Crystal  Symmetry  Case  Theory  Remark  Result
CoRu  P4/mmm, tetragonal  -  r2SCAN meta-GGA  -  N(E) within ~0.4 eV of E_F 1.187 states/eV per atom; spin polarisation in the vicinity of the Fermi level -18.17 %
HfNb3C2N2  P-6m2  -  r2SCAN meta-GGA  -  N(E) within ~0.4 eV of E_F 0.340 states/eV per atom
Ti4Al2CN  P-3m1  -  DFT (PBE)  -  N(E) within ~0.4 eV of E_F 0.441 states/eV per atom
TaS2  -  free-standing 2D crystal  DFT (PBEsol)  -  N(E) within ~0.4 eV of E_F 0.440 states/eV per atom
rock salt SiC  -  point defect Al(Si), 12.5% Al doping  r2SCAN meta-GGA  -  N(E) within ~0.4 eV of E_F 0.175 states/eV per atom
GeSiCSn  R3m, rhombohedral  point defect Sn(Ge)^{0}, -2% biaxial strain in the (0001) plane of the ordered structure, 28-atom supercell  optB88-vdW  -  N(E) within ~0.4 eV of E_F 0.071 states/eV per atom
Be2YTaSi2  P-3m1, trigonal  point defect V(Ta)^{0}, periodic cell with 24 atoms  LAK  -  N(E) within ~0.4 eV of E_F 0.279 states/eV per atom
MoN  P63/mmc, hexagonal  -  DFT (PBE)  -  N(E) within ~0.4 eV of E_F 0.422 states/eV per atom
Co2AgCu  P1  -  DFT-LDA  -  N(E) within ~0.4 eV of E_F 1.044 states/eV per atom; spin polarisation in the vicinity of the Fermi level -62.74 %; largest on-site spin moment 1.527 μ_B
Ba5Ge3  P4/ncc, tetragonal  -  DFT (PBE)  doubtful: the average over energy may be far from the value at the Fermi level itself, and can even change the other way  N(E) within ~0.4 eV of E_F 0.613 states/eV per atom
In3AsSb2  P-3m1, trigonal  point defect In(i)^{0}, periodic cell with 24 atoms  r2SCAN+rVV10  -  N(E) within ~0.4 eV of E_F 0.322 states/eV per atom
KAu4Sn2  I4/mcm, tetragonal  point defect Na(K), 1 out of 4  r2SCAN+rVV10  -  N(E) within ~0.4 eV of E_F 0.336 states/eV per atom